HF at the mono-Cl-terminated Si(111) surface, one Cl per topmost Si, coverage 0.87 per nm², intact by r2SCAN+rVV10 => surface deformation energy 0.00 eV, ΔE_def of the adsorbate 0.01 eV, E_int between the deformed adsorbate and surface -0.18 eV, nonlocal vdW term of the adsorption energy -0.05 eV, change in vibrational zero-point energy (ZPE) due to adsorption 0.03 eV, highest harmonic wavenumber of the adsorbate 3995 cm-1
H2S on a-SiO2 with 4.1 F per nm², coverage 0.69 per nm², intact by r2SCAN+rVV10 (remark: one small patch, and a learned potential made the glass; the surface is metastable, as it has a lower form) => surface deformation energy 0.01 eV, ΔE_def of the adsorbate 0.00 eV, E_int between the deformed adsorbate and surface -0.30 eV, nonlocal vdW term of the adsorption energy -0.18 eV, change in vibrational zero-point energy (ZPE) due to adsorption 0.05 eV, highest harmonic wavenumber of the adsorbate 2710 cm-1
O3 on a fluorinated monoclinic HfO2(001) slab with 7.6 F in bridging sites per nm², coverage 0.95 per nm², intact by r2SCAN+rVV10 (remark: one of several forms of this termination; the surface is metastable, as it has a lower form) => surface deformation energy 0.10 eV, ΔE_def of the adsorbate 0.01 eV, E_int between the deformed adsorbate and surface -0.90 eV, nonlocal vdW term of the adsorption energy -0.22 eV, change in vibrational zero-point energy (ZPE) due to adsorption 0.05 eV, highest harmonic wavenumber of the adsorbate 1225 cm-1
SiMe3Cl adsorbed on bare α-Al2O3(0001), coverage 0.73 per nm², intact by r2SCAN+rVV10 (remark: at best metastable, as a reacted form is lower in r2SCAN+rVV10) => surface deformation energy 0.26 eV, ΔE_def of the adsorbate 0.09 eV, E_int between the deformed adsorbate and surface -1.48 eV, nonlocal vdW term of the adsorption energy -0.35 eV